DFT results

Calculations on CH₂C(C)CH₂* dissociation into CH₂CC* and CH₂* on the Al-terminated θ-CuAl₂(001) surface with harmonic transition-state theory on optB88-vdW//rev-vdW-DF2 (remark: the same calculation in rev-vdW-DF2 missed its lab check on barriers; the surface itself rearranges) yield a log10 of the forward rate constant in s⁻¹ (200 °C) of -3.2, a log10 of the forward rate constant in s⁻¹ (300 °C) of -0.2, a log10 of the forward rate constant in s⁻¹ (400 °C) of 1.8 and a log10 of the backward rate constant in s⁻¹ (300 °C, per site at unit coverages) of -0.8.
Calculations on the gas-phase reaction Zr(SiCl3)Cl3 → ZrCl3 + SiCl3 with a collision-limit estimate on CCSD(T)//PBE0-D3(BJ) (remark: not checked against measurements) yield a log10 of an upper bound on the high-pressure rate constant in s⁻¹ (200 °C) of -7.2, a log10 of an upper bound on the high-pressure rate constant in s⁻¹ (300 °C) of -2.5 and a log10 of an upper bound on the high-pressure rate constant in s⁻¹ (400 °C) of 0.7.
Calculations on the reaction Ta-N + H2O → Ta-OH + H-N of one molecule with one Ta-N bond in amorphous Ta3N5 (at one 2.06 Å bond picked for a low transition state, with the attacked Ta bonded to 6 N, and the leaving N to 3 Ta at angles of 103° and 119° to the bond) with r2SCAN on r2SCAN+rVV10 geometries (remark: barely checked against measurements; a learned potential made the glass; other bonds change too; probably about 0.2 eV too low, to judge by coupled cluster on molecules; the search is unsure in glasses with a metal; the attacked bond doesn't fully break) yield a transition-state energy (relative to the free gas and the empty glass) of 0.02 eV.
Calculations on interstitial Cl in MgO in Fm-3m (in the lowest form on its migration path) with PBEsol (remark: not checked against measurements) yield a lowest principal value of the elastic dipole (positive if it expands the crystal) (charge +1, Fermi level at the valence band top) of 22.3 eV, a middle principal value of the elastic dipole (positive if it expands the crystal) (charge +1, Fermi level at the valence band top) of 24.4 eV and a highest principal value of the elastic dipole (positive if it expands the crystal) (charge +1, Fermi level at the valence band top) of 34.6 eV.